At the DFT-r2SCAN level, orthorhombic Y6In5Sn (#71) shows a reflectivity at 450 nm of 61 %, a reflectivity at 550 nm of 60 %, a reflectivity at 633 nm of 60 % and a reflectivity at 650 nm of 60 %. At the DFT-r2SCAN level, La2IrGa2 (C2/m) shows a reflectivity at 450 nm of 43 %, a reflectivity at 550 nm of 47 %, a reflectivity at 633 nm of 57 % and a reflectivity at 650 nm of 58 %. According to DFT-r2SCAN, orthorhombic MgTaB4 (#71) has a reflectivity at 450 nm of 45 %, a reflectivity at 550 nm of 48 %, a reflectivity at 633 nm of 52 % and a reflectivity at 650 nm of 53 %. According to DFT-r2SCAN, tetragonal Ta5RhIr4 (#123) has a reflectivity at 450 nm of 56 %, a reflectivity at 550 nm of 51 %, a reflectivity at 633 nm of 43 % and a reflectivity at 650 nm of 42 %. At the DFT-r2SCAN level, La2Pd4SnSb3 (P-4m2) shows a reflectivity at 450 nm of 42 %, a reflectivity at 550 nm of 48 %, a reflectivity at 633 nm of 50 % and a reflectivity at 650 nm of 50 %. According to DFT-r2SCAN, hexagonal BaLaNi4Si2 (#187) has a reflectivity at 450 nm of 45 %, a reflectivity at 550 nm of 51 %, a reflectivity at 633 nm of 53 % and a reflectivity at 650 nm of 53 %. According to DFT-r2SCAN, hexagonal V2RuN (#194) has a reflectivity at 450 nm of 69 %, a reflectivity at 550 nm of 67 %, a reflectivity at 633 nm of 65 % and a reflectivity at 650 nm of 66 %. According to DFT-r2SCAN, Ca2AuSi (P21/m) has a reflectivity at 450 nm of 38 %, a reflectivity at 550 nm of 53 %, a reflectivity at 633 nm of 57 % and a reflectivity at 650 nm of 57 %. At the DFT-r2SCAN level, BaMgCuAs2 (I-4m2) shows a reflectivity at 450 nm of 31 %, a reflectivity at 550 nm of 29 %, a reflectivity at 633 nm of 29 % and a reflectivity at 650 nm of 27 %. At the DFT-r2SCAN level, hexagonal Mg3Ru2PdSn3 (#189) shows a reflectivity at 450 nm of 42 %, a reflectivity at 550 nm of 41 %, a reflectivity at 633 nm of 47 % and a reflectivity at 650 nm of 48 %. At the DFT-r2SCAN level, NiPdAuZn (F-43m) shows a reflectivity at 450 nm of 54 %, a reflectivity at 550 nm of 55 %, a reflectivity at 633 nm of 51 % and a reflectivity at 650 nm of 51 %. According to DFT-r2SCAN, Ti5Sb3S (P63/mcm) has a reflectivity at 450 nm of 43 %, a reflectivity at 550 nm of 47 %, a reflectivity at 633 nm of 51 % and a reflectivity at 650 nm of 51 %. At the DFT-r2SCAN level, cubic NbSb (#198) shows a reflectivity at 450 nm of 44 %, a reflectivity at 550 nm of 49 %, a reflectivity at 633 nm of 50 % and a reflectivity at 650 nm of 50 %. According to DFT-r2SCAN, hexagonal ErMn2 (#194) has a reflectivity at 450 nm of 47 %, a reflectivity at 550 nm of 49 %, a reflectivity at 633 nm of 53 % and a reflectivity at 650 nm of 54 %. At the DFT-r2SCAN level, cubic TiPdZnAl (#216) shows a reflectivity at 450 nm of 39 %, a reflectivity at 550 nm of 40 %, a reflectivity at 633 nm of 48 % and a reflectivity at 650 nm of 50 %. At the DFT-r2SCAN level, orthorhombic LaCuZn3 (#63) shows a reflectivity at 450 nm of 61 %, a reflectivity at 550 nm of 61 %, a reflectivity at 633 nm of 65 % and a reflectivity at 650 nm of 65 %. At the DFT-r2SCAN level, cubic Au2PdSn (#216) shows a reflectivity at 450 nm of 54 %, a reflectivity at 550 nm of 53 %, a reflectivity at 633 nm of 49 % and a reflectivity at 650 nm of 49 %. According to DFT-r2SCAN, cubic NbCoNiGa (#216) has a reflectivity at 450 nm of 51 %, a reflectivity at 550 nm of 47 %, a reflectivity at 633 nm of 46 % and a reflectivity at 650 nm of 47 %. According to DFT-r2SCAN, tetragonal Mg2NiPt (#139) has a reflectivity at 450 nm of 58 %, a reflectivity at 550 nm of 60 %, a reflectivity at 633 nm of 63 % and a reflectivity at 650 nm of 64 %. At the r2SCAN+rVV10 level, monoclinic InBi4 (#12) shows a reflectivity at 450 nm of 77 %, a reflectivity at 550 nm of 78 %, a reflectivity at 633 nm of 80 % and a reflectivity at 650 nm of 80 %. According to DFT-r2SCAN, Sc4RhPd2In (R-3m) has a reflectivity at 450 nm of 33 %, a reflectivity at 550 nm of 39 %, a reflectivity at 633 nm of 46 % and a reflectivity at 650 nm of 48 %. At the DFT-r2SCAN level, orthorhombic La5Ge2C2 (#55) shows a reflectivity at 450 nm of 48 %, a reflectivity at 550 nm of 50 %, a reflectivity at 633 nm of 49 % and a reflectivity at 650 nm of 49 %. According to DFT-r2SCAN, monoclinic Mg7Zn2Al2 (#12) has a reflectivity at 450 nm of 86 %, a reflectivity at 550 nm of 85 %, a reflectivity at 633 nm of 86 % and a reflectivity at 650 nm of 86 %. At the DFT-r2SCAN level, orthorhombic CaMgInSn (#47) shows a reflectivity at 450 nm of 66 %, a reflectivity at 550 nm of 70 %, a reflectivity at 633 nm of 73 % and a reflectivity at 650 nm of 74 %.